Simulation summary

formula; symmetry; theory; minimum optical phonon frequency ω_min at the Γ point (imaginary modes negative) [cm⁻¹]
tetragonal BiO6Pb2Ta; P4/mmm; SevenNet-0 (machine-learned potential); -249.0
hexagonal BaS3Zr; P6_3/mmc; SevenNet-0 (machine-learned potential); -53.62